r²SCAN+rVV10 run on 8-formula-unit BaTiO3 perovskite supercell with 7 Hf substituted for Ti, one quasi-random cell, stress-free, space group Pm-3m, pseudocubic axes a ≤ b ≤ c (remark: this method missed its lab check) finished: soft-mode wavenumber along a = 62 cm-1, soft-mode frequency along the b axis = 62 cm-1, soft phonon frequency for polarization along c = 62 cm-1, fraction of the a-axis ionic permittivity due to the soft mode = 0.72, fractional soft-mode contribution to ε_ion along b = 0.72, fractional soft-mode contribution to ε_ion along c = 0.72
DD-PBE0 run on interstitial O in non-crystalline In-Ga oxide of metal ratio In:Ga = 1:1, at a site where it rests at charge 0 as a peroxide ion, with O bonded to Ga at 1.89 Å, In at 2.21 Å, and O bonded to In at 2.15 Å, Ga at 2.27 Å, In at 2.37 Å (remark: a learned potential made the glass; not checked against measurements, and a related check on crystals missed; one site in one model) finished: (2-/0) CTL below the CBM = 1.34 eV, (2-/0) CTL above the VBM = 2.17 eV
B2GP-PLYP-D3(BJ)//ωB97X-D3(BJ) run on gaseous WOI⁺, triplet, cation of: iodooxotungsten (remark: the singlet is spin-contaminated, so the true gap is probably about twice this) finished: E(singlet) − E(triplet) = 0.28 eV
r²SCAN+rVV10 run on bare GaN(10-10) slab, etch step HCl(g) → Cl (on 1 Ga) + H (on 1 N) (HCl splitting its H-Cl bond, starting over Ga and N), computational cell spanning 0.99 nm² in the surface plane (remark: charges from the smooth valence density) finished: summed Bader partial charge of the atoms supplied by the gas (after reaction, before product desorption) = -0.18 e
r²SCAN-D4//ωB97X-D3(BJ) run on gaseous SnF4(CO), name: carbonyltetrafluorotin (remark: not checked against measurements) finished: VIE = 13.16 eV, EA_v = 0.96 eV, EA (adiabatic, anion made up of loosely associated fragments) = 2.39 eV, VDE (fragmented anion, loosely held together) = 4.00 eV
RPBE on rescaled rev-vdW-DF2 geometries run on substitutional Al at the Co site 1.9 Å below the Co/Si-terminated CoSi2(110) surface (remark: the same calculation in rev-vdW-DF2 missed its lab check on pure metals; metastable, as the impurity lies lower away from the site) finished: formation energy of substitutional Al on the Co site, referenced to solid Al and ferromagnetic solid Co = 2.22 eV, solute segregation energy (zero at the corresponding site 3.8 Å deep, negative where this site is more stable) = -0.04 eV
r²SCAN+rVV10 run on amorphous SiO2 with 4.1 OH/nm², reaction O-[C3H9Si]* + SiH(NMe2)3 → O-SiH(NMe2)2* + [C3H9Si]NMe2 (SiH(NMe2)3 = tris(dimethylamino)silane) at a full inhibitor layer of (dimethylamino)trimethylsilane (bound by SiMe3(NMe2) + H* → SiC3H9* + C2H7N; 2.8 per nm²), less one molecule per cell,, cell footprint 1.45 nm² (remark: one patch of a glass that a learned potential made; the slab has a lower form) finished: reacting Si-N distance at the transition state (shorter of two) = 1.91 Å, longer active Si-N distance in the transition state = 1.93 Å, reacting Si-O distance at the transition state (shorter of two) = 2.26 Å, longer active Si-O distance in the transition state = 2.27 Å
LAK run on Heusler Pd2ZrAl, DFT-r2SCAN optimised crystal structure (remark: the lattice has imaginary phonons at 295 K in one or more functionals) finished: ρ₀λ figure of merit in the constant-mean-free-path approximation = 11.6 ×10⁻¹⁶ Ω m²
RPBE run on bcc Mo(110) / D022 Al3V(112) junction, stack order bottom → top, 11:3 coincidence-lattice match, strained by at most 0.7%, twist angle 18° between consecutive crystals' close-packed rows (remark: the same calculation in r2SCAN missed its lab check; an idealized interface) finished: work of adhesion between lower molybdenum and upper Al3V = 3.22 J m⁻²
r²SCAN+rVV10 run on glassy Na2Si2O5, reaction Si-O + H2O → Si-OH + H-O of one molecule with one Si-O bond, at one 1.57 Å bond picked for a low transition state, with the attacked Si bonded to 4 O, and the leaving O to 1 Si and 3 Na at angles of 119°, 119° and 120° to the bond, before the molecule comes (remark: a learned potential made the glass) finished: q_Bader(attacked Si) = 3.24 e, Bader charge of the leaving oxygen = -1.62 e
PBE0-D3(BJ) run on the gas-phase reaction SiCl2(py) → SiCl2 + pyridine, py: pyridine finished: Si-N bond distance to the departing ligand in the reactant complex = 2.015 Å, total Wiberg-Mayer bond order to the leaving ligand = 0.53, inverse compliance constant of the breaking bond = 107 N/m, total Bader charge of the departing ligand in the reactant complex = 0.04 e, ΔE_elec for dissociation into unrelaxed fragments = 125 kJ mol⁻¹
HSE06 hybrid DFT run on germanium (Ge), Va_Ge, at the measured lattice, charge -2, spin 1, about C3v symmetry, nucleus: Ge with 4 Ge at 2.45 to 2.46 Å, 4.27 Å from the atom with the most spin, mean of 3 alike (remark: the ground state is unsure; probably depends on the cell's size; sensitive to the k-mesh; the isotropic part lacks core polarization) finished: isotropic ⁷³Ge hyperfine constant = -2.72 MHz, b(⁷³Ge) (hyperfine tensor with A∥ = a + 2b) = -0.72 MHz
scalar-relativistic CCSD(T) run on single gas-phase pair of neutral Rb and Tc atoms, zero of energy at infinitely separated atoms, lowest electronic state obtained (remark: not checked against measurements) finished: E_int at R = 1 Å = 196.4 eV, E_int at R = 1.1 Å = 126.0 eV, E_int at R = 1.2 Å = 81.65 eV, E_int at R = 1.3 Å = 53.77 eV, E_int at R = 1.4 Å = 35.80 eV, E_int at R = 1.5 Å = 23.70 eV
PBE0-D3(BJ) run on gas-phase reaction InMe2(OiPr) → InMe2 + OiPr (remark: not checked against measurements) finished: BDE at 298 K = 319.8 kJ mol⁻¹, reaction entropy change at 298 K, 1 bar = 176 J/(mol K)
PBE0-D3(BJ) on r²SCAN+rVV10 geometries run on glassy Si2N2O, reaction Si-O + NH3 → Si-NH2 + H-O of one molecule with one Si-O bond, one bond chosen as representative, 1.64 Å long, coordination 1 O + 3 N at the attacked Si and 2 Si at the leaving O, angle at that O 114° (remark: a learned potential made the glass; the attacked bond doesn't fully break) finished: calculated zone-centre energy gap of the cell at the reaction's saddle point = 5.01 eV, calculated HOMO–LUMO gap of the product cell at Γ = 5.02 eV
r²SCAN on HSE06 geometries run on silicon (Si), (Al_Si + Au_Si) complex, charge -1, spin 1/2, about Cs symmetry, nucleus: Si with 4 Si at 2.32 to 2.36 Å, 4.7 Å from the atom with the most spin, mean of 2 alike (remark: the isotropic part lacks core polarization) finished: A_iso(²⁹Si) = -15.3 MHz, ²⁹Si anisotropic HFCC A_aniso (A∥ = A_iso + 2A_aniso) = -2.73 MHz
scalar-relativistic CCSD(T) run on single gas-phase pair of neutral Mg and Os atoms, lowest-energy electronic solution found, head-on encounter, energy as ECM (remark: not checked against measurements; lacks spin-orbit coupling, which matters here) finished: distance of closest approach at 1 eV = 2.028 Å, distance of closest approach at 3 eV = 1.857 Å, distance of closest approach at 10 eV = 1.577 Å, distance of closest approach at 30 eV = 1.298 Å, distance of closest approach at 100 eV = 1.019 Å
HSE06 hybrid DFT run on (Mg, Zr)-codoped w-AlN with Mg on 4.17% and Zr on 4.17% of cation sites, cell and ions relaxed to zero stress, single Al44Mg2Zr2N48 SQS cell finished: longitudinal wave velocity along the c axis at constant electric displacement = 10.45 km/s
r²SCAN+rVV10 run on cluster of 6 Au atoms on graphene, most stable isomer lying flat on the surface finished: d_min(Au-Au) in the cluster = 2.60 Å, shortest interatomic distance to C in the surface = 3.32 Å, cluster net charge from Bader analysis = 0.00 e, Hirshfeld-partitioned net spin moment on the supported cluster = 0.0 μ_B, cluster adhesion energy referenced to the unrelaxed gas-phase cluster in its supported shape (positive means bound) = 1.19 eV
LAK on r²SCAN geometries run on amorphous oxide with a metal composition of In:Ga:Zn = 3:1:1, O atom (bonded to 3 In and 1 Zn; 3.62 Å from the defect) at an O vacancy (charge 0; the missing O was bonded to 2 In and 2 Zn; nearest metals In at 1.8 Å, Zn at 2.0 Å, Zn at 2.1 Å, In at 2.4 Å and Zn at 3.2 Å) (remark: such values missed their lab check; a learned potential made the glass) finished: ¹⁷O quadrupole coupling C_Q (eQV_zz/h) = 1.77 MHz
harmonic transition-state theory on optB88-vdW//rev-vdW-DF2 run on the reaction Rh(acac)2* + H* → Rh(acac)* + Hacac* on Al/Rh-terminated RhAl(110), Hacac: acetylacetone (enol), acac: acetylacetonate (remark: the same calculation in rev-vdW-DF2 missed its lab check on barriers; the barrier may be far too high, as the path may not begin at the reactant's lowest pose; only an estimate, as no saddle converged) finished: log10(kf/s⁻¹) at 200 °C, per site at unit coverages = -1.7, log10(kf/s⁻¹) at 300 °C, per site at unit coverages = 1.0, log10(kf/s⁻¹) at 400 °C, per site at unit coverages = 2.8, log₁₀(k_−1/s⁻¹), reverse step, per site with θ = 1 for each reacting adsorbate, T = 300 °C = 2.3
r²SCAN+rVV10 with HSE06 band edges run on 2H-molybdenum diselenide, C_Mo, dopant-favourable growth limit, (Δμ_C, Δμ_Mo) = (0, -2.27) eV with respect to the elements (remark: the defect may not keep this charge in a larger cell; not checked against measurements) finished: ΔEf(q = +2) with the Fermi energy at the VBM = 5.55 eV
RPA+rSE@PBEsol//r²SCAN+rVV10 run on SiMe3Cl adsorbed on hydroxylated monoclinic HfO2(001), with 7.6 bridging OH per nm², associative (non-dissociative) adsorption at 0.95 nm⁻² (remark: not checked against measurements; at best metastable, as a reacted form is lower in r2SCAN+rVV10) finished: adsorption energy E_ads (negative = exothermic) = -0.63 eV
rev-vdW-DF2 run on an adlayer of atomic C on Al/Ru-terminated RuAl(110), 1.01 nm² cell finished: Φ at 5.9 adsorbates per nm² = 5.54 eV, q_Bader per adsorbate (average, 5.9 nm⁻²) = -0.94 e, Φ at 7.9 adsorbates per nm² = 5.74 eV, q_Bader per adsorbate (average, 7.9 nm⁻²) = -0.99 e, Φ at 8.9 adsorbates per nm² = 5.64 eV, q_Bader per adsorbate (average, 8.9 nm⁻²) = -1.02 e
RPBE run on B2 nickel monoaluminide (remark: not checked against measurements) finished: SF, summed over both spins = 40.7 Å⁻², average Fermi velocity = 7.47 ×10⁵ m/s, density of states at the Fermi level = 0.429 states/(eV atom)
r²SCAN+SOC run on C40 NbSi2 in P6222 (remark: not checked against measurements) finished: λe-ph = 0.371, λtr along the a axis = 0.372, λtr,c = 0.333, logarithmically averaged phonon energy ħω_log = 28.1 meV
ωB97M-V/SMD//B3LYP-D4 run on aqueous cleavage of the Si-O bond of Si(OPO(OH)2)(OSiH3)2-OSiH3 (a cluster model of SiO2) by HF, with 3 extra explicit water molecules and 1 M etchant, via an associative route (remark: this method missed its lab check) finished: gas-phase electronic contribution to the activation free energy at 25 °C = -7.9 kJ mol⁻¹, solvation part of ΔG_act (continuum model, T = 25 °C) = 26.7 kJ mol⁻¹, ZPE contribution to ΔG‡ at 25 °C = 5.0 kJ mol⁻¹, thermal correction to ΔH‡ at 25 °C (ZPE not included) = -7.0 kJ mol⁻¹, −TΔS‡ at 25 °C = 17.2 kJ mol⁻¹
LAK on r²SCAN geometries run on amorphous InGaZnO4 with a low mass density of 5.24 g cm⁻³, In atom (bonded to 5 O at 2.10 to 2.19 Å), no defects, quench #5 (remark: such values missed their lab check, which had only other elements; a learned potential made the glass) finished: ¹¹⁵In quadrupole coupling C_Q (eQV_zz/h) = -145 MHz
DFT-LDA run on ZrO2:Ti (Pca2₁, Ti on 6.25% of cation sites), ε = -2% (biaxial), (001) film, Zr30Ti2O64 SQS supercell, uniform P reversal, spacer and polar layers trading places (remark: not checked against measurements) finished: ferroelectric switching energy barrier = 39.8 meV per formula unit, ΔE(reversed − initial), same dopant site occupancy = 0.0 meV per formula unit, ferroelectric polarization Ps along c, half of the total reversal 2P_s = 63.1 μC/cm²
dielectric-dependent range-separated hybrid r²SCAN run on single W vacancy in suspended monolayer 2H-WS2 subjected to 4% equibiaxial tension (remark: such values missed their lab check) finished: (-/0) CTL above the VBM = 1.07 eV, (-/0) CTL below the CBM = 0.84 eV, (0/-1) charge transition level relative to the vacuum level = -5.10 eV, (2-/-) CTL above the VBM = 1.96 eV, (2-/-) CTL below the CBM = -0.05 eV, (-1/-2) charge transition level relative to the vacuum level = -4.21 eV
r2SCAN meta-GGA run on alpha-Si3N4 in P31c, Al on Si's site, on the 6c site with 4 N neighbours at a mean 1.73 Å finished: distance between Al and its nearest neighbor N in the 0 charge state = 1.79 Å, off-centre displacement of the Al atom at charge 0 = 0.06 Å
r2SCAN meta-GGA run on Ta vacancy in amorphous Ta50Si20N30, site average (remark: not checked against measurements; a learned potential made the glass; sites were chosen for an easy hop of the host's atom) finished: vacancy formation energy with μ_Ta = E_bulk(Ta) = 1.40 eV